First-principles data

| formula | symmetry | system | theory | remark | result |
|---|---|---|---|---|---|
| amorphous In-Ga-O with In:Ga = 1:2 | - | In atom (bonded to 6 O; 2.91 Å from the defect) at interstitial H (charge +1; as a hydroxyl; nearest metals Ga at 2.3 Å, Ga at 2.5 Å, Ga at 2.6 Å, In at 2.8 Å and In at 2.9 Å) | r2SCAN | such values missed their lab check, which had only other elements; a learned potential made the glass | ¹¹⁵In nuclear quadrupole coupling constant (C_Q) 192 MHz; η_Q 0.83 |
| Si(100)-(2×1), with one H on each dimer atom | - | band of the C-C stretch of CH3 bonded to C (mixed with the C-C stretch of CH2 bonded to C and Si; one mode per cell) at the reacting site after the step Si-H* + Si(nPr)Cl3 → Si-Si(nPr)Cl2* + HCl, 1.2 nm² cell | rev-vdW-DF2 | the product may have lower forms | ν̃_harm 1019 cm-1 |
| AlSb | F-43m | substitutional Au on the Al site at the Sb-core 30° Shockley partial, Burgers vector 1/6⟨112⟩, line along ⟨110⟩, glide plane (111), core structure: glide set, with its core atoms paired along the line, one defect per 17.5 Å of line | r2SCAN | - | shortest interatomic distance from Au in the bulk crystal (charge state -2) 2.67 angstrom; Löwdin charge of Au in the bulk, charge state -2 0.51 e |
| N on Si's site near the interface of Si3N4 on Si(001) | - | 4.3 Å into the Si from interface 1 | r2SCAN | one site in one model; one charge is only metastable; the same calculation in HSE06 missed its lab check | +1/0 trap level above the silicon valence band edge 0.80 eV |
| RuSi | Pm-3m | under uniaxial tension along [211], all other stress components relaxed | r2SCAN | past the first instability in r2SCAN | elastic strain energy per atom under a tensile strain of 22.5% 278.3 meV/atom; elastic strain energy per atom under a tensile strain of 25% 317.8 meV/atom; elastic strain energy per atom under a tensile strain of 27.5% 356.3 meV/atom |
| amorphous In-Zn oxide (In:Zn = 5:1) | - | O atom (neighbours In at 2.05 Å (which has 5 O), In at 2.08 Å (5 O), In at 2.09 Å (5 O)), defect-free, quenched sample 4 | r2SCAN | not checked against measurements; a learned potential made the glass | O 1s XPS binding energy shift (initial-state approximation) referenced to the mean of all O sites in the defect-free film 0.06 eV |
| O-substituted AlN (P63mc, N-site dopant fraction 6.25%, dopant concentration 3.0×10²¹ cm⁻³) | - | without spin-orbit coupling, periodic arrangement of neutral dopant atoms, undoped bulk r2SCAN cell dimensions | HSE06 on r²SCAN geometries | not checked against measurements; its carriers are neither clearly free nor bound | CB group velocity divided by that of the pristine host, corrected for supercell folding and taken at the level one electron per impurity atom would reach 1; retained spectral weight (unfolded conduction band, at the level for 1 electron/dopant) 89 %; O character of the conduction band at the Fermi level corresponding to one electron per dopant 4.8 %; replaced-atom character of the undoped conduction band at the energy corresponding to a filling of one electron per dopant 1.2 % |
| C diffusion along the coincidence interface of Ru(0001) with N-terminated wurtzite AlN(000-1) | - | matched at 4:3 surface cells, rotated by 30°, AlN strained by 0.5% and 0.5% | RPBE | the same calculation in r2SCAN missed its lab check; an idealized interface | E_m(C_i) along [2-1-10] 1.46 eV; E_m(C_i) along [01-10] 1.46 eV |
| α-Al2O3 | R-3c | La on Al's site next to interstitial O, in its lowest form at each charge | DD-r²SCAN | not checked against measurements | E(+/0) - E_VBM 2.37 eV; dε(+1/0)/dP, referenced to the VBM -3 meV/GPa; linear pressure coefficient of E_CBM − ε(+1/0) 53 meV/GPa |
| cubic Y2O3 | - | Al-on-Y substitution, charge +1, spin 1/2, on the Y site with 6 O at a mean 2.28 Å, about C1 symmetry, nucleus: Y with 6 O at 2.23 to 2.40 Å, 2.34 Å from the atom with the most spin | r²SCAN on HSE06 geometries | - | Voronoi spin population of the atom -0.007 electrons |
| gaseous GaF2(NH2) | - | name: amidodifluorogallium | binary-encounter-Bethe (BEB) theory on G0W0 levels//ωB97X-D3(BJ) | not checked against measurements | electron energy at the ionization cross section maximum 104 eV |
| amorphous In-Ga-O with In:Ga = 1:1 | - | In atom (neighbours O at 2.06, 2.10 and 2.10 Å; H at 1.68 Å; nearest metal Ga at 3.39 Å; 1.68 Å from the defect) at interstitial H (charge -1; as H on metal; nearest metals In at 1.7 Å, Ga at 2.7 Å, In at 2.8 Å, Ga at 2.8 Å and Ga at 3.4 Å) | LAK on r²SCAN geometries | such values missed their lab check, which had only other elements; a learned potential made the glass; usually not the lowest form at this charge | ¹¹⁵In nuclear quadrupole coupling constant (C_Q) -439 MHz; η_Q 0.18 |
| the reaction RhH(CO)4* → Rh(CO)4* + H* on Rh(111) precovered with 6.0 CO per nm² | - | 1.01 nm² cell | harmonic transition-state theory on rev-vdW-DF2 | this method missed its lab check on clean surfaces' barriers; a ligand is bound by another atom than usual; the layer rearranges into a higher form than its reference, and a lower one may exist | lg(k_rev/s⁻¹) at 300 °C, site-normalised, unit coverages 4.0 |
| 3C-SiC | F-43m | Al-on-Si substitution adjacent to a C vacancy, most stable geometry for each charge state | HSE06 | not checked against measurements | V_rel (q = 0) 1.3 Å3; min. slope of formation energy vs. (001) biaxial tensile strain across orientational variants of the defect, charge 0 -65 meV/%; upper bound over defect orientations of the formation energy change per unit tensile biaxial strain in the (001) plane, defect charge 0 56 meV/%; strain derivative of the defect formation energy for uniaxial stress along [110] (tensile strain positive), charge state 0, minimum over defect orientations -77 meV/%; maximum ∂E_form/∂ε over orientations, uniaxial tension along [110] with lateral relaxation, charge state 0 48 meV/% |
| CO adsorbed on GaAs(110) with one OH on each top Ga and one H on each top As | - | non-dissociative adsorption, θ = 0.74 nm⁻² | r²SCAN+rVV10 | not checked against measurements; the surface is metastable, as it has a lower form; at best metastable, as a reacted form is lower in r2SCAN+rVV10 | energy of adsorption, negative when adsorption is favorable -0.19 eV |
| gaseous RuEt(CO) | - | name: carbonyl(ethyl)ruthenium | binary-encounter-Bethe (BEB) theory on G0W0 levels//ωB97X-D3(BJ) | not checked against measurements | Maxwellian EII rate coefficient at kT_e = 2 eV 1.3e-15 m³/s; Maxwellian EII rate coefficient at kT_e = 3 eV 6.9e-15 m³/s; Maxwellian EII rate coefficient at kT_e = 5 eV 3.3e-14 m³/s; Maxwellian EII rate coefficient at kT_e = 10 eV 1.4e-13 m³/s |
| non-crystalline In–Ga–Zn oxide with [In]:[Ga]:[Zn] = 3:1:1 | - | In atom (neighbours O at 2.09, 2.11, 2.12, 2.16, 2.19 and 2.29 Å; nearest metal Zn at 3.25 Å; 2.58 Å from the defect) at interstitial H (charge +1; as a hydroxyl; nearest metals In at 2.6 Å, In at 2.6 Å, In at 2.6 Å, Ga at 2.7 Å and In at 2.8 Å) | LAK on r²SCAN geometries | such values missed their lab check, which had only other elements; a learned potential made the glass; includes a lasting rearrangement of the glass | ¹¹⁵In nuclear quadrupole coupling constant (C_Q) -144 MHz; η_Q 0.69 |
| monoclinic HfO2 | - | N-on-O substitution adjacent to a Li interstitial, charge +1, spin 1/2, on the O site with 3 Hf at a mean 2.08 Å, about C1 symmetry, nucleus: Hf with 6 O at 2.03 to 2.25 Å and 1 N at 2.22 Å, 2.22 Å from the atom with the most spin | DD-PBE0 on HSE06 geometries | this charge is never the stable one; the isotropic part lacks core polarization | ¹⁷⁷Hf Fermi contact hyperfine interaction -10.7 MHz; axial part (A∥ − A_iso)/2 of the ¹⁷⁷Hf hyperfine tensor 0.75 MHz |
| hexagonal La2O3 | P-3m1 | Ge-on-La substitution adjacent to a native O interstitial, charge +2, spin 1/2, about C1 symmetry, nucleus: Ge with 4 O at 1.76 to 1.81 Å, part of the defect, 2.79 Å from the atom with the most spin | HSE06 | the isotropic part lacks core polarization | a_iso(⁷³Ge) 1.56 MHz; ⁷³Ge anisotropic hf coupling A_aniso (A∥ = A_iso + 2A_aniso) -0.03 MHz |
| amorphous Ga-Zn-O with Ga:Zn = 2:1 | - | O atom (bonded to 2 Ga and 1 Zn at 1.82 to 1.92 Å), pristine, quenched model 4 | r²SCAN with semicore states | such values missed their lab check; a learned potential made the glass | C_Q(¹⁷O) 4.47 MHz |
| reaction MoH2Cp2* → MoHCp2* + H* on Mo(111) | - | - | r²SCAN+rVV10//rev-vdW-DF2 | this method puts whole depositions too far uphill; an adsorbate's ring lies on the surface, and has nearly left its metal | reaction energy E_rxn, non-interacting separate adsorbates -0.02 eV |
| (0001) surface of β-Si3N4 bearing 6.0 NH2 and 6.0 NH per square nanometer | - | band of the antisymmetric C-H stretch of CH3 bonded to C (2 modes per cell) at the reacting site after the step N-Hf(NH2)(NEtMe)2* + NH3 → N-Hf(NH2)2(NEtMe)* + HNEtMe (earlier: Hf(NEtMe)4 binds at N-H and loses NEtMe as HNEtMe, then NH3 replaces the grafted group's NEtMe with NH2, releasing HNEtMe), cell area 1.5 nm² | rev-vdW-DF2 | not checked against measurements; the product may have lower forms | integrated IR absorption intensity per cell, polarised along the surface normal 8.7 km/mol |
| gaseous ReI4 | - | name: rhenium tetraiodide | binary-encounter-Bethe (BEB) theory on G0W0 levels//ωB97X-D3(BJ) | not checked against measurements | electron-impact total ionization cross section (TICS) at 50 eV 28.5 Å²; electron-impact total ionization cross section (TICS) at 70 eV 27.9 Å²; electron-impact total ionization cross section (TICS) at 100 eV 25.5 Å²; electron-impact total ionization cross section (TICS) at 200 eV 18.6 Å²; electron-impact total ionization cross section (TICS) at 500 eV 10.3 Å²; electron-impact total ionization cross section (TICS) at 1000 eV 6.06 Å² |
| transition state of the gas-phase protolysis Sb(N(CH3)2)3 + N2H4 → Sb(N(CH3)2)2(NH2NH) + HN(CH3)2 | - | singlet-state reaction | ωB97X-D3(BJ) | - | breaking Sb–N bond length 2.18 angstrom; Mayer bond order for the Sb-N bond being cleaved 0.64; breaking H–N bond length 1.39 angstrom; Mayer bond order for the H-N bond being cleaved 0.41; forming Sb–N bond length 2.45 angstrom; Mayer bond order between the bond-forming Sb and N atoms 0.43 |